O interstitial near SiO₂ on polar-face 4H-SiC (3.9 Å into the amorphous SiO2 from interface 2, the C face, (000-1), of 4H-SiC against SiO2, bonded to 2 Si at charge 0, bonded to 2 Si at charge -2) was studied in DFT (r2SCAN) (remark: one site in one model; includes a wider rearrangement of the stack; its rebonding leaves an atom further out short of a bond; the defect moves or rebonds away from this site; not converged with the cell's size; its depth differs with its charge; the same calculation in HSE06 missed its lab check), where its U_eff (q = -1) equals 0.04 eV.